Calculated properties

crystal, case, theory, remark, result
monoclinic (P21/c) HfO2 with Y on 18.8% of the cation sites and compensating vacancies on 4.69% of the O sites, "stress-free, one quasi-random Hf26Y6O61 cell", HSE06 on r²SCAN+rVV10 geometries, not checked against measurements, calculated band gap (counting any defect levels) 5.40 eV
InGaZnO4 (R3m) with S on 6.25% of the O sites (3.1×10²¹ cm⁻³), "crystal with Ga and Zn in separate layers, periodic array of neutral dopants, site beside 1 Ga and 3 Zn, at the undoped r2SCAN lattice, site symmetry 3m, no spin-orbit coupling", LAK on r²SCAN geometries, "not checked against measurements; another form is close in energy, and other methods may prefer it", "band velocity relative to the undoped band's (corrected for the array's band folding, conduction band, at the level that one electron per dopant would reach) 1; spectral weight kept by the unfolded band (conduction band, at the level that one electron per dopant would reach) 92 %; share of the band on S (conduction band, at the level that one electron per dopant would reach) 2.4 %; share of the band on the replaced atom before doping (conduction band, at the level that one electron per dopant would reach) 2.6 %"
phosphosilicate glass (PSG) with P:Si = 1:8 (Si32P4O74 model), "one NO molecule, lowest-energy site in one cell, centered 2.77 Å from the nearest atom of the pristine glass, shortest contact N–O 2.64 Å", rev-vdW-DF2 on r²SCAN+rVV10 geometries, not checked against measurements; the glass is a bond-switching model; the search can miss sites where the gas takes an electron or reacts, "solution energy (from the free gas, negative if bound) -0.26 eV"
"N2 on the rutile SnO2(110) facet, hydroxylated with 4.7 terminal and 4.7 bridging OH per nm²", "adsorbed without dissociation, 0.78/nm²", r²SCAN+rVV10, -, net Bader charge on the adsorbate 0.00 e; vacuum level shift on adsorption -0.03 eV
amorphous indium gallium oxide with an atomic In:Ga ratio of 1:1, "Ga atom (bonded to 4 O; 3.28 Å from the defect) at interstitial H (charge -1; as H on metal; nearest metals Ga at 1.6 Å, In at 1.8 Å, Ga at 3.3 Å, In at 3.3 Å and In at 3.5 Å)", HSE06 on r²SCAN geometries, such values missed their lab check; a learned potential made the glass; usually not the lowest form at this charge; includes a lasting rearrangement of the glass, quadrupole coupling C_Q of ⁷¹Ga -13.1 MHz
"TiN(111), with a full layer of O in the places of the next N, and H on one O in three", "3-hexyne adsorbed, 0.93 nm² cell", rev-vdW-DF2//r²SCAN+rVV10, not checked against measurements, molecular adsorption energy (negative if bound) -0.79 eV
"Gd-doped, O-deficient tetragonal Hf0.5Zr0.5O2 (P42/nmc) with Gd on 12.5% of cation sites and compensating vacancies on 3.12% of O sites", "epitaxial constraint: polar phase (111), biaxial strain +2%, orientation of lowest energy for this phase, 1 SQS, Hf14Zr14Gd4O62", r2SCAN, "not checked against measurements; the tetragonal cell is distorted, and is tetragonal only on average", shortest edge of the pseudocubic cell 5.167 Å; middle edge of the pseudocubic cell 5.187 Å; longest edge of the pseudocubic cell 5.226 Å
the gas-phase addition MoOF4 + N2H4 → Mo(NH2NH)(OH)F4, -, ωB97M-V//ωB97X-D3(BJ), -, Eckart tunneling factor at the highest transition state (100 °C) 7.5; Eckart tunneling factor at the highest transition state (200 °C) 3.1; Eckart tunneling factor at the highest transition state (300 °C) 2.1; Eckart tunneling factor at the highest transition state (400 °C) 1.7